First-principles data

With HSE06 on r2SCAN geometries, we obtain for a Zn atom (bonded to 4 O; 3.79 Å from the defect) at an O vacancy (charge +2; the missing O was bonded to 4 Zn; nearest metals Zn at 2.1 Å, Zn at 2.4 Å, Zn at 2.6 Å, Zn at 3.0 Å and Ga at 3.2 Å) in amorphous gallium zinc oxide with an atomic Ga:Zn ratio of 1:5 (remark: such values missed their lab check; a learned potential made the glass; includes a lasting rearrangement of the glass) a quadrupole coupling C_Q of ⁶⁷Zn of -35.7 MHz.